Calculated properties

At the TM level, TeSeO₄ [Pmmn] shows a calculated band gap of 2.27 eV.